We ran DFT-LDA on tetragonal MnCu5P [P4/mmm] and found that its net spin moment is 0.58 μ_B/atom.

We ran r²SCAN on tetragonal Rb2MnH4 [I4/mmm] (remark: not the ground state; doubtful: it relaxed to a cell whose proportions differ from the given one's by over 8%) and found that its net spin moment is 0.71 μ_B/atom.

When orthorhombic Fe5Al3 [Cmmm] (uniaxial strain ∥ [001]: -1.5%) is calculated with HSE (remark: doubtful: the cells may be in different spin or electronic states, so their differences needn't come from the stated change), the net spin moment is 1.50 μ_B/atom.

We ran GGA-PBEsol on MnCo3Pt2Ni2 [P-4m2] (at 8 GPa) and found that its net spin moment is 1.24 μ_B/atom.

When orthorhombic ZrNb3CrN5 [Imm2] is calculated with TM, the net spin moment is 0.15 μ_B/atom.

We ran vdW-DF-cx on tetragonal RbLi2CrO4 [I-42m] (magnetic moments reversed on every other (101) plane) and found that its net spin moment is 0.00 μ_B/atom.

We ran r²SCAN on orthorhombic MnPt4CoNi3 [Imm2] and found that its net spin moment is 1.00 μ_B/atom.

We ran GGA-PBEsol on tetragonal lanthanum chromate(V) [I41/a] (fixed LaMoO4 cell) and found that its net spin moment is 0.17 μ_B/atom.

When tetragonal Sr4CuO5 [I4/m] is calculated with HSE, the net spin moment is 0.10 μ_B/atom.

We ran r²SCAN on BaMn2NP [Cmcm] (remark: not the ground state; doubtful: it relaxed to a cell whose proportions differ from the given one's by over 8%) and found that its net spin moment is 1.93 μ_B/atom.

When Ba3MnSb2O6 [P-3m1] (at 3 GPa) is calculated with r2SCAN+rVV10, the net spin moment is 0.37 μ_B/atom.

We ran PBEsol+SOC on cubic Sr2DyBiO6 [Fm-3m] (at 4 GPa) and found that its net spin moment is 0.49 μ_B/atom.

We ran LAK on rhombohedral Ca4Co3Ir3Pb2 [R-3m] (+3% biaxial strain parallel to (0001)) and found that its net spin moment is 0.39 μ_B/atom.

We ran mBEEF on tetragonal FePdPt2Ni4 [P-4m2] and found that its net spin moment is 0.93 μ_B/atom.

Experiment gives MnPt3 (Cu3Au type, Pm-3m) a saturation moment per atom of 1.01 μB (0 K, ordered state). We ran PBEsol+SOC on MnPt3 [P4/mmm] (remark: not the ground state) and found that its net spin moment is 0.93 μ_B/atom.

When rhombohedral GeRhF6 [R-3] is calculated with mTASK, the net spin moment is 0.12 μ_B/atom.